DFT results

Formula; Case; Theory; Remark; Transition-state energy relative to the separated reactants [eV]; Transition-state energy relative to the adsorbed state [eV]; Inhibitor-induced shift in transition-state energy (inhibited minus uninhibited surface, each at its best site) [eV]; ΔE_rxn (separated reactants → adsorbed products) [eV]; Reaction energy from the separated reactants to the separated products [eV]
amorphous SiO₂ with 4.1 OH per 100 Å² of surface; "reaction O-H* + HfCp(NMe2)3 → O-Hf(C5H5)(NMe2)2* + HNMe2 (HfCp(NMe2)3 = (cyclopentadienyl)tris(dimethylamido)hafnium) at a full inhibitor layer of bis(dimethylamino)dimethylsilane (bound by SiMe2(NMe2)2 + H* → SiC4H12N* + C2H7N; 2.1 per nm²), less one molecule per cell,, slab cell with a surface area of 1.45 nm²"; rev-vdW-DF2//r2SCAN+rVV10; "not checked against measurements; one patch of a glass that a learned potential made; the reference layer relaxed to a lower form; the slab has a lower form"; -0.58; 0.22; 0.88; -1.61; -1.22